1. adsorbate-free Si(100) with buckled Si-Si dimers in a p(2×2) arrangement, surface Si atom (bonded to 3 Si, and to W of the adsorbate; 0.1 Å below the adsorbate-free surface's top heavy atom) beside reacted W(CO)6 (split into C5O5W (on Si) and CO (on Si)), adsorbed at an areal density of 0.85/nm²: PBEsol ΔSCF on r2SCAN+rVV10 geometries (remark: its lab check passed, but had no case like this; other products may be lower) Si 2p3/2 XPS binding energy referred to the vacuum level of the surface before adsorption and calibrated to a single measured peak 104.62 eV, Si 2p3/2 chemical shift referenced to the substrate's own Si 2p3/2 line 0.28 eV
2. amorphous SiO2 with 4.1 Si-CH3 per nm², surface Si atom (bonded to 2 O and C, and to O of the adsorbate; 1.8 Å below the adsorbate-free surface's top heavy atom) beside reacted benzaldehyde (turned into C8H9O (with CH3 from the slab, on Si)), coverage 0.69 per nm²: r2SCAN ΔSCF on r2SCAN+rVV10 geometries (remark: its lab check passed, but had no case like this; one small patch, and a learned potential made the glass; other products may be lower) Si 2p3/2 XPS binding energy referred to the vacuum level of the surface before adsorption and calibrated to a single measured peak 107.00 eV, Si 2p3/2 chemical shift referenced to the substrate's own Si 2p3/2 line -1.09 eV, initial-state Si 2p3/2 chemical shift referenced to the substrate signal -0.92 eV, final-state contribution to the Si 2p3/2 core-level shift relative to the substrate peak -0.17 eV